Within r2SCAN+rVV10 with HSE06 band edges, R-3m SrSn2As2(0001) on I-42m Zr3GeO8(001) (remark: this method failed a lab check: a barrier's change between two metals on one substrate) is found to have a ΦBn of 1.22 eV and a ΦBp of 4.50 eV.
amorphous Si0.8La0.2O1.9 on GaN was studied in r2SCAN with hybrid band edges (remark: a learned potential made the glass; this method failed a lab check: barrier for electrons), where its CBO (Si0.8La0.2O1.9 relative to GaN) equals 3.36 eV.
Within r2SCAN with HSE06 band edges, a Pb/SiGe(110) Schottky contact is found to have a ΦBn of 0.85 eV and a ΦBp of 0.18 eV.
Within r2SCAN+rVV10 with HSE06 band edges, the Ni(001)/SrF2(111) interface is found to have a ΦBn of 3.64 eV.
cubic CdS(110) contacted by hexagonal Ti3Al(20-21) was studied in r2SCAN+rVV10 with HSE06 band edges (remark: this method failed a lab check: a barrier's change between two metals on one substrate), where its ΦBn equals -0.19 eV and its ΦBp equals 2.30 eV.
orthorhombic LaInO3(100) contacted by cubic Nb(110) was studied in r2SCAN+rVV10 with HSE06 band edges (remark: this method failed a lab check: a barrier's change between two metals on one substrate), where its ΦBn equals 0.20 eV and its ΦBp equals 4.15 eV.
C_Si at the PdSi(001)/Si(111) interface (1.3×10¹⁴ per cm²) was studied in hybrid DFT (HSE06) (remark: another sort of site lies lower; an idealized interface; the same calculation in r2SCAN failed its lab check), where its ΦBn equals 0.71 eV and its Schottky barrier height for holes equals 0.44 eV.
Rh2P on AlN(0001) was studied in r2SCAN with HSE06 band edges (remark: this method failed its lab check), where its ΦBn equals 2.19 eV and its ΦBp equals 3.42 eV.